compound	space group	case	method	defect formation energy of the +1 charge state for EF at the valence band edge [eV]	defect formation energy of the -1 charge state for EF at the valence band edge [eV]
Cu2Al2Te3Se	C2, No. 5	F on the Se site (F_Se), defect formation energy minimized over growth conditions	r2SCAN+rVV10 with HSE06 band edges	1.67	4.13